{"formula": "La2Rh4PdGe3", "sg": "P-4m2, tetragonal", "xc": "DFT-r2SCAN", "ratio of absorption cross-section to particle volume for a small sphere suspended in water at wavelengths of 400 to 700 nm [μm²/μm³]": 17, "ratio of absorption cross-section to particle volume for a small sphere suspended in water at wavelengths of 700 to 1350 nm [μm²/μm³]": 5.2}
{"formula": "Y2Pt3Al4Si", "sg": "P-4m2, tetragonal", "xc": "DFT-r2SCAN", "ratio of absorption cross-section to particle volume for a small sphere suspended in water at wavelengths of 400 to 700 nm [μm²/μm³]": 20, "ratio of absorption cross-section to particle volume for a small sphere suspended in water at wavelengths of 700 to 1350 nm [μm²/μm³]": 5.6}
{"formula": "NiPd3", "sg": "Pmm2", "xc": "DFT-r2SCAN", "ratio of absorption cross-section to particle volume for a small sphere suspended in water at wavelengths of 400 to 700 nm [μm²/μm³]": 16, "ratio of absorption cross-section to particle volume for a small sphere suspended in water at wavelengths of 700 to 1350 nm [μm²/μm³]": 3.7}
{"formula": "Sc3RuRh2Ga3", "sg": "P-62m, hexagonal", "xc": "DFT-r2SCAN", "ratio of absorption cross-section to particle volume for a small sphere suspended in water at wavelengths of 400 to 700 nm [μm²/μm³]": 13, "ratio of absorption cross-section to particle volume for a small sphere suspended in water at wavelengths of 700 to 1350 nm [μm²/μm³]": 7.2}